When the (11-20) surface of AgNi2Co3 in P-6m2 (slab thickness = 3.8 Å) is calculated with PET-OMat-S (machine-learned potential), the specific surface energy is 1.93 J/m².